DFT results

| formula | system | method | remark | result |
|---|---|---|---|---|
| organosilica glass (SiCOH) with Si:CH3 = 3:2 (model composition Si27C18O45H54) | reaction Si-CH3 + HF → Si-F + CH4 of one molecule with one Si-CH3 bond, product of attack on Si bonded to 3 O and 1 C, at one 1.83 Å bond chosen for a low-energy TS, the leaving C linked to 3 H and 1 Si with angles of 110°, 111° and 113° to that bond | r2SCAN+rVV10 | the glass is a bond-switching model | Bader charge on the attacked Si atom 3.27 e; AIM charge on the fluorine atom from the reactant molecule -0.85 e |
| non-crystalline SiCN hydrogenated to 39 at.% H (cell formula Si36N22C28H54) | reaction Si-C + HBr → Si-Br + H-C of one molecule with one Si-C bond, product of attack on Si bonded to 2 N and 2 C, at one 1.92 Å bond chosen for a low-energy TS, the leaving C linked to 1 H and 3 Si with angles of 93°, 102° and 146° to that bond | r2SCAN+rVV10 | the glass is a bond-switching model | Bader charge on the attacked Si atom 2.84 e; Bader charge of the leaving carbon -1.39 e; AIM charge on the bromine atom from the reactant molecule -0.69 e; net atomic charge of the transferred H from Bader analysis -0.02 e |
| SiO2 glass with six Si atoms per OH group (represented by Si36O75H6) | reaction Si-OH + HCl → Si-Cl + H2O of one molecule with one Si-OH bond, at one 1.61 Å bond picked for a low transition state, with the attacked Si bonded to 4 O, and the leaving O to 1 H and 1 Si at an angle of 125° to the bond, with the molecule beside it, before it reacts | r2SCAN+rVV10 | the glass is a bond-switching model | Bader charge on the attacked Si atom 3.27 e; Bader charge of the leaving oxygen -1.46 e; AIM charge on the chlorine atom from the reactant molecule -0.36 e; net atomic charge of the transferred H from Bader analysis 0.36 e |
| amorphous fluorinated silicon oxide (SiOF) with 7 at.% fluorine (simulation cell Si36F8O68) | reaction Si-F + H2O → Si-OH + HF of one molecule with one Si-F bond, at one 1.58 Å bond picked for a low product, with the attacked Si bonded to 1 F and 3 O, and the leaving F to 1 Si, with the molecule beside it, before it reacts | r2SCAN+rVV10 | the glass is a bond-switching model | Bader charge on the attacked Si atom 3.28 e; Bader charge of the leaving fluorine -0.85 e; AIM charge on the oxygen atom from the reactant molecule -1.23 e; net atomic charge of the transferred H from Bader analysis 0.61 e |
| SiOCN (amorphous, 11 at% H, model formula Si40O40N18C10H14) | reaction Si-O + HF → Si-F + H-O of one molecule with one Si-O bond, at one 1.63 Å bond picked as typical, with the attacked Si bonded to 2 O, 1 N and 1 C, and the leaving O to 2 Si at an angle of 126° to the bond, at the transition state | r2SCAN+rVV10 | the glass is a bond-switching model; the attacked bond doesn't fully break | Bader charge on the attacked Si atom 3.04 e; Bader charge of the leaving oxygen -1.58 e; AIM charge on the fluorine atom from the reactant molecule -0.80 e; net atomic charge of the transferred H from Bader analysis 0.68 e |
| amorphous Si40C44H60 (SiC:H, [H] = 42 at.%) | reaction Si-Si + HF → Si-F + H-Si of one molecule with one Si-Si bond, at one 2.49 Å bond picked for a low product, with the attacked Si bonded to 1 H, 2 C and 1 Si, and the leaving Si to 3 C and 1 Si at angles of 98°, 107° and 135° to the bond, at the transition state | r2SCAN+rVV10 | the glass is a bond-switching model | Bader charge on the attacked Si atom 2.40 e; Bader charge of the leaving silicon 1.79 e; AIM charge on the fluorine atom from the reactant molecule -0.76 e; net atomic charge of the transferred H from Bader analysis 0.41 e |
| glassy Si2N2O | reaction Si-O + NH3 → Si-NH2 + H-O of one molecule with one Si-O bond, transition state for one representative 1.61 Å bond, attacked Si coordinated to 1 O and 3 N, leaving O coordinated to 2 Si at 163° to that bond | r2SCAN+rVV10 | a learned potential made the glass; the highest of 2 saddles; a higher saddle may lie on the way | Bader charge on the attacked Si atom 3.07 e; Bader charge of the leaving oxygen -1.52 e; AIM charge on the nitrogen atom from the reactant molecule -1.52 e; net atomic charge of the transferred H from Bader analysis 0.62 e |
| carbon-doped oxide (SiCOH) with one CH3 for every three Si (amorphous Si30C10O55H30 model) | reaction Si-O + HF → Si-F + H-O of one molecule with one Si-O bond, at one 1.63 Å bond picked for a low product, with the attacked Si bonded to 3 O and 1 C, and the leaving O to 2 Si at an angle of 151° to the bond, before the molecule comes | r2SCAN+rVV10 | the glass is a bond-switching model | Bader charge on the attacked Si atom 3.15 e; Bader charge of the leaving oxygen -1.65 e |